Simulation summary

BaInP (P4/nmm); optB88-vdW; mean density of states in a window of roughly ±0.4 eV centred on E_F: 0.332 states/eV per atom
WMo8 (I4/mmm, tetragonal), neutral Mo monovacancy (next to 8 Mo), simulation box of 27 atoms; r²SCAN; average outward breathing displacement of the defect's nearest neighbours: -0.001 Å; maximum host-atom displacement: 0.019 Å
KGdTe2(11-20) surface (R-3m, rhombohedral), t_film = 8.9 Å; r²SCAN; conduction band minimum below the vacuum level: 3.0 eV
Sr2Al2O5 (Ima2); N12 (remark: doubtful: it includes the strain energy of another functional's geometry); formation energy per atom: -2.9 eV per atom